magnesium mercury telluride Mg3HgTe8 (R-3)
functional: r²SCAN+rVV10
modulus of rigidity: 22 GPa
Young modulus: 57 GPa

cobalt nickel gallium germanide CoNi2Ga3Ge (R-3m)
functional: r2SCAN
modulus of rigidity: 59.8 GPa
Young modulus: 157 GPa

lithium aluminum vanadium sulfide LiAl7V5S16 (P1)
functional: r²SCAN+rVV10
modulus of rigidity: 45 GPa
Young modulus: 113 GPa

yttrium hafnium tantalum germanide Y2HfTa2Ge4 (P21)
functional: r2SCAN
modulus of rigidity: 83 GPa
Young modulus: 207 GPa

beryllium aluminum carbide BeAl2C2 (I-42d)
functional: PBEsol
modulus of rigidity: 146 GPa
Young modulus: 343 GPa

Ga2BAs3 (Cc)
functional: r2SCAN
modulus of rigidity: 65 GPa
Young modulus: 156 GPa

NbNi8InGa6 intermetallic (Pm-3m)
functional: r²SCAN+rVV10
modulus of rigidity: 50 GPa
Young modulus: 136 GPa

SrAl2C2 (Pnma)
functional: r2SCAN
modulus of rigidity: 97 GPa
Young modulus: 231 GPa

Ba1 C2 Ca1 O6 (P321)
functional: r2SCAN
modulus of rigidity: 28 GPa
Young modulus: 74 GPa

spinel CdIn2Se4
functional: r2SCAN
modulus of rigidity: 19 GPa
Young modulus: 52 GPa

WNiPt (Pnma)
functional: r2SCAN
modulus of rigidity: 123 GPa
Young modulus: 323 GPa

Dion–Jacobson layered perovskite CsSr2Nb3O10
functional: r2SCAN
modulus of rigidity: 54 GPa
Young modulus: 137 GPa